crystal; space group; case; method; remark; result
Ti2Sn; No. 194; -; DFT-LDA; -; N(E) within ~0.4 eV of E_F 0.969 states/eV per atom
Cs5CuBi2; R-3m; (11-20) surface, 6.4 Å film; DFT (PBEsol); -; E_surf 0.2 J/m2
Ti4Ru2NiAl9; No. 99; -; hybrid DFT (HSE06); -; N(E) within ~0.4 eV of E_F 0.489 states/eV per atom
Cd8S7Se; No. 160; neutral S(i), 48-atom cell, from the pure elements; DFT-LDA; doubtful: it includes the strain energy of another functional's geometry; energy of formation 1.2 eV